{"compound": "hydroxylated monoclinic HfO2(001), with 7.6 bridging OH per nm²", "system": "Cl atom (in Cl5Si2; bonded to Si; Cl-Si 2.04 Å; one of 2 alike) of the adsorbed product of the step O-H* + Si2Cl6 → O-Si(SiCl3)Cl2* + HCl (SiCl3 = trichlorosilyl), coverage 0.95 per nm²", "method": "r²SCAN ΔSCF on r²SCAN+rVV10 geometries", "remark": "its lab check passed, but had no case like this; the product may have lower forms", "Cl 2p3/2 core-level binding energy (CLBE, from the surface's pre-adsorption vacuum level, aligned to one measured peak) [eV]": 204.59}
{"compound": "clean TiN(100)", "system": "Cl atom (bonded to Si, and to Ti of the surface; Cl-Si 2.35 Å, Cl-surface Ti 2.52 Å; one of 2 alike) of intact adsorbed SiMeCl3, coverage 0.86 per nm²", "method": "r²SCAN ΔSCF on r²SCAN+rVV10 geometries", "remark": "its lab check passed, but had no case like this; at best metastable, as a reacted form is lower", "BE(Cl 2p3/2) relative to the Fermi edge with single-line experimental calibration [eV]": 199.58}
{"compound": "dimerized Si(100) (2×1) with a monolayer of Cl, one on each dimer atom", "system": "surface Cl atom (bonded to Zn of the adsorbate; 2.7 Å above the adsorbate-free surface's top heavy atom) beside reacted ZnMe2 (split into CH3ClZn (with Cl from the slab, with no bond to the surface) and CH3 (on Si)), coverage 0.85 per nm²", "method": "r²SCAN ΔSCF on r²SCAN+rVV10 geometries", "remark": "its lab check passed, but had no case like this; other products may be lower", "Cl 2p3/2 core-level binding energy (CLBE, from the surface's pre-adsorption vacuum level, aligned to one measured peak) [eV]": 204.16}
{"compound": "β-Si3N4(0001) surface with 6.0 NH2 and 6.0 NH groups per nm²", "system": "Cl atom (in Cl2Sb; bonded to Sb; one of 2 alike) of the adsorbed product of the step N-H* + SbCl3 → N-SbCl2* + HCl, coverage 0.67 per nm²", "method": "PBEsol ΔSCF on r²SCAN+rVV10 geometries", "remark": "its lab check passed, but had no case like this; the product may have lower forms; less sure, as electrons probably drifted into a level that the hole pulls down", "Cl 2p3/2 core-level binding energy (CLBE, from the surface's pre-adsorption vacuum level, aligned to one measured peak) [eV]": 203.22}